Computed values

| Compound | Case | Method | Remark | Interlayer spacing between layers 1 and 2 from the bottom (nearest atomic planes) [Å] | Interlayer spacing between layers 2 and 3 from the bottom (nearest atomic planes) [Å] | Interlayer spacing between layers 3 and 4 from the bottom (nearest atomic planes) [Å] |
|---|---|---|---|---|---|---|
| 4-layer MoSe₂ slab with stacking order AbA-CaC-AbA-BcB | registry given bottom first, anions in caps | rev-vdW-DF2 | not checked against measurements | 3.156 | 3.156 | 3.154 |